r²SCAN+U+rVV10 run on ZrTiBr6 (P-1) finished: nearest neighbours (Zr–Br) = 2.63 Å, nearest neighbours (Ti–Br) = 2.66 Å
r²SCAN+rVV10 run on CaVSb₃ (Pbcm) finished: electrons per atom (filled shells, V 3d) = 4.0, band centre from the Fermi level (filled shells, V 3d) = -1.61 eV, electrons per atom (filled shells, Sb 5s) = 1.7, band centre from the Fermi level (filled shells, Sb 5s) = -9.34 eV, electrons per atom (filled shells, Sb 5p) = 3.8, band centre from the Fermi level (filled shells, Sb 5p) = -2.75 eV
r²SCAN+rVV10 run on SbSe2 (R-3m) finished: interband ε2 (0.5 eV) = 2.1, interband ε2 (0.75 eV) = 0.01, interband ε2 (1 eV) = 0.50, interband ε2 (1.25 eV) = 4.0, interband ε2 (1.5 eV) = 6.4, interband ε2 (2 eV) = 5.3
r²SCAN run on Au₂CuSi (Imm2) finished: plasma frequency = 5.14 eV, rms Fermi velocity = 8.07 ×10⁵ m/s, resistivity times mean free path = 15.9 ×10⁻¹⁶ Ω m², lowest plasma frequency = 4.33 eV, highest plasma frequency = 6.23 eV, resistivity times mean free path along best axis = 11.3 ×10⁻¹⁶ Ω m²
r²SCAN run on Ba₂Ag(BO₃)₂ (C2/m) finished: mean Bader basin volume (Ag) = 17.1 Å³, mean Bader basin volume (Ba) = 23.4 Å³, mean Bader basin volume (B) = 1.6 Å³, mean Bader basin volume (O) = 15.0 Å³
r²SCAN+rVV10 run on C₂₀H₁₆Cl₂O₄ (P1̄) finished: electrons per atom (filled shells, C 2p) = 2.7, band centre from the valence band top (filled shells, C 2p) = -4.48 eV, electrons per atom (filled shells, H 1s) = 0.7, band centre from the valence band top (filled shells, H 1s) = -5.28 eV, electrons per atom (filled shells, O 2p) = 4.4, band centre from the valence band top (filled shells, O 2p) = -3.73 eV
HSE run on Sr(ClO₄)₂·4H₂O (P1̄) finished: theoretical band gap = 7.78 eV
r²SCAN+U shifted to the HSE06 gap run on Eu₃FeO₆ (Cmc2₁) finished: refractive index at long wavelengths = 2.06, electronic permittivity = 4.26, refractive index at 589 nm = 2.15, birefringence at long wavelengths = 0.072, birefringence at 589 nm = 0.091, Abbe number = 13